Computed values

amorphous oxide of In and Ga in the atomic ratio 3:1, Ga atom (bonded to 5 O; 3.72 Å from the defect) at an O vacancy (charge +2; the missing O was bonded to 3 In and 1 Ga; nearest metals In at 2.0 Å, In at 2.0 Å, Ga at 2.2 Å, In at 2.6 Å and Ga at 3.7 Å) by r2SCAN (remark: such values missed their lab check; a learned potential made the glass) → quadrupole coupling C_Q of ⁷¹Ga 5.3 MHz, field-gradient asymmetry η 0.23
amorphous oxide of Ga and Zn in the atomic ratio 5:1, Ga atom (bonded to 5 O at 1.90 to 1.95 Å), melt-quench model no. 5, without defects by r2SCAN (remark: such values missed their lab check; a learned potential made the glass) → quadrupole coupling C_Q of ⁷¹Ga 17.8 MHz, field-gradient asymmetry η 0.57
amorphous Ga2O3, Ga atom (bonded to 5 O at 1.86 to 1.97 Å), defect-free, quenched sample 7 by HSE06 on r2SCAN geometries (remark: such values missed their lab check; a learned potential made the glass) → quadrupole coupling C_Q of ⁷¹Ga 16.0 MHz
amorphous oxide of In and Ga in the atomic ratio 1:5, Ga atom (bonded to 4 O; 3.12 Å from the defect) at an O vacancy with two H 4.2 and 7.2 Å away (charge +2; as one H on metal and a hydroxyl; the missing O was bonded to 3 Ga; the metals nearest to the vacant site are Ga at 1.9 Å, Ga at 2.2 Å, Ga at 2.3 Å, Ga at 3.0 Å and Ga at 3.0 Å) by r2SCAN (remark: such values missed their lab check; a learned potential made the glass) → quadrupole coupling C_Q of ⁷¹Ga 20.3 MHz, field-gradient asymmetry η 0.55
amorphous oxide of In and Ga in the atomic ratio 1:1, Ga atom (bonded to 4 O at 1.82 to 1.91 Å) (the highest in coupling of 3 such), melt-quench model no. 6, without defects by HSE06 on r2SCAN geometries (remark: such values missed their lab check; a learned potential made the glass) → quadrupole coupling C_Q of ⁷¹Ga 17.2 MHz
a-In–Ga–Zn–O with cation ratio In:Ga:Zn = 1:4:1, Ga atom (bonded to 5 O at 1.88 to 2.04 Å), melt-quench model no. 3, without defects by r2SCAN (remark: such values missed their lab check; a learned potential made the glass) → quadrupole coupling C_Q of ⁷¹Ga -14.0 MHz, field-gradient asymmetry η 0.75
amorphous oxide of In and Ga in the atomic ratio 1:2, Ga atom (bonded to 5 O at 1.84 to 2.17 Å), melt-quench model no. 6, without defects by HSE06 on r2SCAN geometries (remark: such values missed their lab check; a learned potential made the glass) → quadrupole coupling C_Q of ⁷¹Ga -12.5 MHz
amorphous oxide of Ga and Zn in the atomic ratio 2:1, Ga atom (bonded to 5 O; 3.51 Å from the defect) at an O vacancy (charge +2; the missing O was bonded to 3 Ga and 1 Zn; nearest metals Ga at 2.4 Å, Ga at 2.4 Å, Ga at 2.5 Å, Zn at 2.7 Å and Zn at 3.0 Å) by HSE06 on r2SCAN geometries (remark: such values missed their lab check; a learned potential made the glass; includes a lasting rearrangement of the glass) → quadrupole coupling C_Q of ⁷¹Ga 14.3 MHz
amorphous oxide of Ga and Zn in the atomic ratio 1:1, Ga atom (bonded to 4 O at 1.83 to 1.90 Å), melt-quench model no. 7, without defects by HSE06 on r2SCAN geometries (remark: such values missed their lab check; a learned potential made the glass; the sign means little, as η is near 1) → quadrupole coupling C_Q of ⁷¹Ga 13.6 MHz
a-In–Ga–Zn–O with cation ratio In:Ga:Zn = 2:1:1, Ga atom (bonded to 4 O; 3.04 Å from the defect) at an O vacancy with one H 2.3 Å away (charge -1; as H on metal; the missing O was bonded to 1 In and 2 Ga; the metals nearest to the vacant site are Ga at 1.7 Å, In at 1.7 Å, Ga at 2.2 Å, Zn at 3.2 Å and In at 3.2 Å) by HSE06 on r2SCAN geometries (remark: such values missed their lab check; a learned potential made the glass; it may ionize in a larger cell; metals trap two of the electrons, and in HSE06 such forms are almost never as stable as charge +1) → quadrupole coupling C_Q of ⁷¹Ga 22.8 MHz
amorphous In-Ga oxide (In:Ga = 2:1), Ga atom (neighbours O at 1.87, 1.91, 1.92, 1.92 and 2.17 Å; nearest metal Ga at 2.94 Å; 3.84 Å from the defect) at interstitial H (charge +1; as a hydroxyl; nearest metals In at 2.3 Å, In at 2.6 Å, In at 2.7 Å, In at 2.7 Å and Ga at 3.0 Å) by r2SCAN (remark: such values missed their lab check; a learned potential made the glass) → quadrupole coupling C_Q of ⁷¹Ga 21.7 MHz, field-gradient asymmetry η 0.45
a-In–Ga–Zn–O with cation ratio In:Ga:Zn = 1:3:2, Ga atom (bonded to 4 O at 1.83 to 1.91 Å), melt-quench model no. 6, without defects by HSE06 on r2SCAN geometries (remark: such values missed their lab check; a learned potential made the glass) → quadrupole coupling C_Q of ⁷¹Ga 21.0 MHz
amorphous In-Ga-Zn oxide (In:Ga:Zn = 3:2:1), Ga atom (bonded to 4 O; 3.90 Å from the defect) at an O vacancy (charge +2; the missing O was bonded to 2 In, 1 Ga and 1 Zn; nearest metals In at 2.3 Å, In at 2.3 Å, Ga at 2.3 Å, Zn at 2.4 Å and Ga at 3.6 Å) by r2SCAN (remark: such values missed their lab check; a learned potential made the glass; includes a lasting rearrangement of the glass) → quadrupole coupling C_Q of ⁷¹Ga 19.4 MHz, field-gradient asymmetry η 0.60
low-density amorphous InGaZnO₄ (5.53 g/cm³), Ga atom (bonded to 5 O; to 4 O without the defect; 3.55 Å from the defect) at an O vacancy holding one H (charge -1; as H on metal; the missing O was bonded to 3 In and 1 Zn; nearest metals Zn at 2.1 Å, In at 2.3 Å, In at 2.5 Å, In at 2.5 Å and In at 2.8 Å) by HSE06 on r2SCAN geometries (remark: such values missed their lab check; a learned potential made the glass; it may ionize in a larger cell; metals trap two of the electrons, and in HSE06 such forms are almost never as stable as charge +1) → quadrupole coupling C_Q of ⁷¹Ga -5.5 MHz
a-In–Ga–Zn–O with cation ratio In:Ga:Zn = 1:2:1, Ga atom (bonded to 4 O; 3.28 Å from the defect) at interstitial H (charge -1; as a hydroxyl; nearest metals In at 2.7 Å, In at 2.9 Å, Ga at 3.1 Å, Ga at 3.2 Å and In at 3.2 Å) by HSE06 on r2SCAN geometries (remark: such values missed their lab check; a learned potential made the glass; metals trap two of the electrons, and in HSE06 such forms are almost never as stable as charge +1; includes a lasting rearrangement of the glass) → quadrupole coupling C_Q of ⁷¹Ga 5.5 MHz
a-In–Ga–Zn–O with cation ratio In:Ga:Zn = 2:3:1, Ga atom (bonded to 4 O; 1.89 Å from the defect) at an O vacancy (charge +2; the missing O was bonded to 1 In, 1 Ga and 1 Zn; nearest metals Zn at 1.7 Å, Ga at 1.9 Å, In at 2.3 Å, Ga at 3.5 Å and Ga at 3.8 Å) by HSE06 on r2SCAN geometries (remark: such values missed their lab check; a learned potential made the glass; the sign means little, as η is near 1) → quadrupole coupling C_Q of ⁷¹Ga 14.1 MHz